Computed values

When MgZn₂SeTe₂ [No. 156] is calculated with DFT-PBEsol, the hole mass (harmonic mean over directions) is 0.243 m_e, the shear modulus (Hill average) is 19.26 GPa, the Young's modulus (Hill average) is 50.95 GPa, the elastic constant C11 is 76.65 GPa and the elastic constant C12 is 32.97 GPa.
We ran DFT (r2SCAN) on Mg2Si2AsP3 [C2] and found that its hole mass (harmonic mean over directions) is 0.344 m_e, its shear modulus (Hill average) is 36.77 GPa, its Young's modulus (Hill average) is 95.05 GPa, its highest zone-centre vibration of the computed cell is 475.4 cm⁻¹, its energy of mixing from MgSiP2 and MgSiAs2 in the I-42d structure is 2.718 meV/atom and its Poisson's ratio (Hill average) is 0.293.
When Li₅AuO₂Te [No. 123] is calculated with DFT (r2SCAN) (remark: doubtful), the hole mass (harmonic mean over directions) is 0.467 m_e.
When Cs₂AgF₃ [No. 71] is calculated with DFT-PBEsol (remark: doubtful), the hole mass (harmonic mean over directions) is 4.737 m_e.
When MgGeSbAsO₈ [No. 8] is calculated with vdW-DF2 (remark: doubtful), the hole mass (harmonic mean over directions) is 1.430 m_e.
When Mg₅S₄Te [No. 119] is calculated with DFT (r2SCAN), the hole mass (harmonic mean over directions) is 0.632 m_e.
We ran MS-PBEl on LaScCS [R3m] and found that its hole mass (harmonic mean over directions) is 0.497 m_e.
When Mg₃GeC₂N₆ [No. 12] is calculated with DFT (r2SCAN), the hole mass (harmonic mean over directions) is 1.084 m_e.